Calculated properties

K$_{2}$F$_{13}$ (#2) by r²SCAN shifted to the HSE06 gap => energy at which direct absorption first reaches 1 per micrometre 4.14 eV, theoretical absorption onset energy minus bandgap 0.25 eV, energy at which direct absorption first reaches 10 per micrometre 4.96 eV, α at 589 nm (direct transitions only) 0.00 per μm, ideal solar cell efficiency for a 0.5 μm thick absorber with direct absorption only 0.0 %
CuSnF$_{6}$ (#15) by r²SCAN shifted to the HSE06 gap => energy at which direct absorption first reaches 1 per micrometre 4.58 eV, theoretical absorption onset energy minus bandgap 0.17 eV, energy at which direct absorption first reaches 10 per micrometre 4.66 eV, α at 589 nm (direct transitions only) 0.00 per μm, ideal solar cell efficiency for a 0.5 μm thick absorber with direct absorption only 0.0 %